Calculations on H at a subsurface interstitial site of the C54-phase TiSi$_{2}$(131) surface terminated by both Si and Ti (axes a < b < c, 1.4 H atoms/nm², most stable site 2.15–4.3 Å below the surface) with RPBE on rescaled rev-vdW-DF2 geometries (remark: the same calculation in rev-vdW-DF2 missed its lab check on pure metals) yield a dissociative absorption energy of gaseous H$_{2}$ per H atom (negative for exothermic uptake) of 0.58 eV and an energy difference ΔE with respect to H at the surface adsorption site of 0.71 eV. Calculations on sulfur interstitial in the subsurface region of PtSi(011) (Si-terminated) (a, b, c labelled so that b < a < c, 1.3 S atoms per square nanometre, most stable site no deeper than 2.37 Å) with BEEF-vdW on rescaled rev-vdW-DF2 geometries (remark: the same calculation in rev-vdW-DF2 missed its lab check on pure metals; a host atom moved far off its site; metastable, as a structure with a displaced host atom lies lower) yield a ΔE$_{abs}$ of S vs. gas-phase H$_{2}$S − H$_{2}$ (negative = exothermic) of 3.02 eV and an energy difference ΔE with respect to S at the surface adsorption site of 3.94 eV.